Computed values

formula  symmetry  case  theory  maximum atomic displacement in the host lattice [Å]
PbCdSSe  R3m, rhombohedral  O_i⁰ center, 28 atoms/cell  PBEsol  0.551
Cd2Sb2Te5  P-3m1, trigonal  Te_i⁰ center, 36 atoms/cell  PBE+D3(BJ)  1.108
SnGe4SiN8  Pm  neutral Cu interstitial, 28-atom cell  PBEsol  0.646
LaPd2Zn  P6_3/mmc, hexagonal  C_i⁰ center, 32 atoms/cell  PBEsol  0.371
TiNbGe4  Amm2, orthorhombic  C_i⁰ center, 30 atoms/cell  PBE  0.233
Ga2AlAs3  I-4m2, tetragonal  Cu_i⁰ center, 30-atom supercell at +1% (001) epitaxial strain  PBE  0.099
Rb2CdCl4  I4/mmm  neutral Cd interstitial, 35-atom cell  PBEsol  0.562
MgCdSn2O6  R3  neutral O interstitial, 40-atom cell  PBE  0.784
In2GeSiO7  Cm, monoclinic  In_i⁰ center, 33 atoms/cell  PBEsol  1.071
Hf3TaTi4Si8  Pm, monoclinic  Ta_i⁰ center, 32 atoms/cell  PBEsol  2.889
PtSn4  C2/c, monoclinic  O_i⁰ center, 30 atoms/cell  r²SCAN  0.321
B3 AlP  -  Cu_i⁰ center, 54 atoms/cell  PBEsol  0.057
MgZn2Te3  P3m1, trigonal  O_i⁰ center, 24 atoms/cell  PBEsol  1.479
AlBN2  Pm  neutral N interstitial, 32-atom cell  PBEsol  0.862
thortveitite-type In2Si2O7  -  Cu_i⁰ center, 33 atoms/cell  PBEsol  0.714
Si7C  P-43m, cubic  Cu_i⁰ center, 32 atoms/cell  PBE  0.082